Q: What does PET-OMat-S (machine-learned potential) give for silicon incorporated on the carbon sublattice (6-fold site) in UCrC2 (Pnma) (1 in every 16 substituted)?
A: The substitutional energy is 2.3 eV.

Task: estimate the rMS-RPBEl result for Ta substituting for Nb (site 3 of 3) in Nb3WV2C6 (Pm) (1 in 6) (remark: doubtful: it includes the strain energy of another functional's geometry).
Answer: substitutional energy 0.0 eV

Task: estimate the MACE-MPA-0+D3(BJ) (machine-learned potential) result for gold incorporated on the silicon sublattice in wurtzite-stannite Cu2CdSiS4 (1 in every 4 substituted).
Answer: substitutional energy 3.3 eV

Q: What does HSE06 give for Pb substituting for Pt (next to 11 Fe and 1 Mn) in MnFe8Pt3 (P2/m) (1 in 6) (remark: not the ground state; doubtful: it includes the strain energy of another functional's geometry)?
A: The substitutional energy is 2.3 eV.

Task: estimate the PBEsol result for antimony incorporated on the selenium sublattice in Fr3TeSe (P3) (1 in every 6 substituted).
Answer: substitutional energy 1.7 eV

Q: What does vdW-DF-cx give for lead incorporated on the arsenic sublattice (site 1 of 2) in TaNbAsP (Cc) (1 in every 8 substituted) (remark: doubtful: it includes the strain energy of another functional's geometry)?
A: The substitutional energy is 3.2 eV.

Task: estimate the PBEsol result for lead incorporated on the magnesium sublattice in Mg2Sc2Au3Zn (P-4m2) (1 in every 8 substituted).
Answer: substitutional energy 0.8 eV

Task: estimate the SOGGA11 result for Sn substituting for In in Cu5In (P-62m) (1 in 6) (remark: doubtful: it includes the strain energy of another functional's geometry).
Answer: substitutional energy -0.2 eV

Task: estimate the SevenNet-0 (machine-learned potential) result for germanium incorporated on the silicon sublattice (next to 3 Si, 5 Ta and 2 V) in Ta4V2Si5 (C2/c) (1 in every 20 substituted).
Answer: substitutional energy 0.4 eV

Q: What does optPBE-vdW give for platinum incorporated on the copper sublattice in delafossite LaCuO2 (1 in every 8 substituted)?
A: The substitutional energy is 1.6 eV.

Q: What does vdW-DF give for tin incorporated on the hafnium sublattice in HfZr2S6 (R-3) (1 in every 4 substituted) (remark: doubtful: it includes the strain energy of another functional's geometry)?
A: The substitutional energy is 4.7 eV.

Q: What does r2SCAN give for gold incorporated on the rhodium sublattice in Mg2RhAl3 (R-3m) (1 in every 4 substituted) (remark: doubtful)?
A: The substitutional energy is 1.4 eV.

Q: What does r2SCAN give for rhodium incorporated on the platinum sublattice in Pt2CuAl (P4/mmm) (1 in every 16 substituted)?
A: The substitutional energy is 0.4 eV.

Q: What does PET-MAD-S 1.6 (machine-learned potential) give for sulfur incorporated on the selenium sublattice (site 1 of 2) in Y8Ge3TeSe4 (R-3m) (1 in every 8 substituted)?
A: The substitutional energy is -0.5 eV.

Q: What does r2SCAN give for Nb substituting for V (next to 2 Ru and 6 V) in V8Ru (I4/mmm) (1 in 24)?
A: The substitutional energy is 0.3 eV.

Task: estimate the LDA result for tin incorporated on the phosphorus sublattice (next to 4 Al) in In2Al5P3As4 (R3m) (1 in every 9 substituted) (remark: doubtful: it includes the strain energy of another functional's geometry).
Answer: substitutional energy 2.4 eV

Q: What does SCAN give for Ga substituting for Sn in SnSi9 (I-4) (1 in 4) (remark: doubtful: it includes the strain energy of another functional's geometry)?
A: The substitutional energy is 0.2 eV.

Q: What does SevenNet-l3i5 (machine-learned potential) give for Pd substituting for Cr in Cr2AlC MAX phase (P63/mmc) (1 in 16)?
A: The substitutional energy is 0.9 eV.

Task: estimate the r2SCAN result for barium incorporated on the potassium sublattice in FrKCl2 (R-3m) (1 in every 7 substituted).
Answer: substitutional energy 0.4 eV

Task: estimate the r2SCAN result for gallium incorporated on the chromium sublattice (4-fold site) in Cr23C6 (Fm-3m) (1 in every 23 substituted).
Answer: substitutional energy 0.3 eV

Task: estimate the r2SCAN result for niobium incorporated on the scandium sublattice in Sc4C3 (I-43d) (1 in every 16 substituted) (remark: doubtful).
Answer: substitutional energy 1.2 eV

Q: What does r2SCAN+D3(BJ)-ATM+SOC give for zinc incorporated on the magnesium sublattice in BaCa2Mg (P4/mmm) (1 in every 8 substituted)?
A: The substitutional energy is -0.2 eV.

Task: estimate the rVV10 result for indium incorporated on the mercury sublattice in MgHg2S3 (Imm2) (1 in every 10 substituted) (remark: doubtful: it includes the strain energy of another functional's geometry).
Answer: substitutional energy -0.8 eV

Task: estimate the LDA result for phosphorus incorporated on the mercury sublattice in stannite Cu2HgGeS4 (I-42m) (1 in every 4 substituted) (remark: doubtful: it includes the strain energy of another functional's geometry).
Answer: substitutional energy 2.0 eV